Compound  Space group  Theory  Result
TiCuGa  P-62m, no. 189  r²SCAN  density 6.959 g cm⁻³; average nearest-neighbour interatomic distance 2.492 Å; unit-cell parameter a 6.307 Å; c-axis lattice parameter 3.764 Å; mean nearest-neighbour (NN) distance of titanium for a coordination number of 15 2.926 Å
ordered Si0.375Ge0.625  Amm2, no. 38  r²SCAN  density 4.055 g cm⁻³; average nearest-neighbour interatomic distance 2.400 Å; unit-cell parameter a 3.939 Å; b-axis lattice constant 9.619 Å; c-axis lattice parameter 9.671 Å; mean nearest-neighbour (NN) distance of silicon for a coordination number of 4 2.411 Å
W5Al  C2/m, no. 12  r²SCAN  density 16.67 g cm⁻³; average nearest-neighbour interatomic distance 2.701 Å; unit-cell parameter a 9.901 Å; b-axis lattice constant 3.159 Å; c-axis lattice parameter 6.368 Å; lattice parameter β (conventional cell) 108.9 °
Cs4KCuBi2  R-3m, no. 166  HSE  density 4.675 g cm⁻³; average nearest-neighbour interatomic distance 3.423 Å; unit-cell parameter a 6.557 Å; c-axis lattice parameter 30.12 Å; mean nearest-neighbour (NN) distance of cesium for a coordination number of 8 4.034 Å; mean nearest-neighbour (NN) distance of potassium for a coordination number of 8 4.092 Å
Ti5CuNi2  I4/mmm  r²SCAN  density 6.113 g cm⁻³; average nearest-neighbour interatomic distance 2.647 Å; unit-cell parameter a 6.087 Å; c-axis lattice parameter 6.162 Å; mean nearest-neighbour (NN) distance of nickel for a coordination number of 8 2.647 Å; mean nearest-neighbour (NN) distance of copper for a coordination number of 8 2.647 Å
Sr2PdAg3Ga4  P-4m2, no. 115  r²SCAN  density 6.873 g cm⁻³; average nearest-neighbour interatomic distance 2.766 Å; mean nearest-neighbour (NN) distance of strontium for a coordination number of 18 3.530 Å
Y2Sc3SiTe5  C2/m, no. 12  r²SCAN  density 5.149 g cm⁻³; average nearest-neighbour interatomic distance 2.853 Å; unit-cell parameter a 13.27 Å; b-axis lattice constant 5.958 Å; c-axis lattice parameter 8.443 Å; lattice parameter β (conventional cell) 109.0 °
Sc2AlIn3N6  P31m, no. 157  GGA-PBEsol  density 5.346 g cm⁻³; average nearest-neighbour interatomic distance 2.020 Å; unit-cell parameter a 6.000 Å; c-axis lattice parameter 5.434 Å; mean nearest-neighbour (NN) distance of aluminum for a coordination number of 4 1.922 Å; mean nearest-neighbour (NN) distance of scandium for a coordination number of 4 2.120 Å
Sb4ScBi3Se6Te6  Pm  r2SCAN+D3(BJ)  density 6.561 g cm⁻³; average nearest-neighbour interatomic distance 2.896 Å; unit-cell parameter a 7.287 Å; b-axis lattice constant 4.165 Å; c-axis lattice parameter 20.13 Å; lattice parameter β (conventional cell) 96.66 °
Ba6In4O10TeSe  I4/mmm, no. 139  HSE  density 6.441 g cm⁻³; average nearest-neighbour interatomic distance 2.427 Å; unit-cell parameter a 5.989 Å; c-axis lattice parameter 23.71 Å; mean nearest-neighbour (NN) distance of selenium for a coordination number of 22 3.922 Å; mean nearest-neighbour (NN) distance of tellurium for a coordination number of 22 3.922 Å
NiPtLi12  P2/m, no. 10  GGA-PBEsol  density 2.564 g cm⁻³; average nearest-neighbour interatomic distance 2.519 Å; unit-cell parameter a 6.981 Å; b-axis lattice constant 4.416 Å; c-axis lattice parameter 7.618 Å; lattice parameter β (conventional cell) 111.6 °
Ga3Al2InSb3As3  P1, no. 1  GGA-PBEsol  density 5.032 g cm⁻³; average nearest-neighbour interatomic distance 2.538 Å; unit-cell parameter a 5.958 Å; b-axis lattice constant 7.316 Å; c-axis lattice parameter 8.462 Å; mean nearest-neighbour (NN) distance of indium for a coordination number of 4 2.703 Å
V3WIr4  Imm2  r²SCAN  density 16.40 g cm⁻³; average nearest-neighbour interatomic distance 2.507 Å; unit-cell parameter a 5.596 Å; b-axis lattice constant 6.826 Å; c-axis lattice parameter 5.860 Å; mean nearest-neighbour (NN) distance of vanadium for a coordination number of 11 2.669 Å
LiAl3In2S4Se4  P-4, no. 81  HSE  density 3.685 g cm⁻³; average nearest-neighbour interatomic distance 2.334 Å; unit-cell parameter a 5.497 Å; c-axis lattice parameter 11.36 Å; mean nearest-neighbour (NN) distance of indium for a coordination number of 4 2.540 Å; mean nearest-neighbour (NN) distance of aluminum for a coordination number of 4 2.355 Å
HfSn2S2Te2Se2  Cm  rev-vdW-DF2  density 6.083 g cm⁻³; average nearest-neighbour interatomic distance 2.695 Å; unit-cell parameter a 14.41 Å; b-axis lattice constant 3.777 Å; c-axis lattice parameter 9.230 Å; lattice parameter β (conventional cell) 103.9 °
chalcopyrite ZnGeSb2  -  r²SCAN  density 5.565 g cm⁻³; average nearest-neighbour interatomic distance 2.637 Å; unit-cell parameter a 6.119 Å; c-axis lattice parameter 12.16 Å; mean nearest-neighbour (NN) distance of antimony for a coordination number of 4 2.644 Å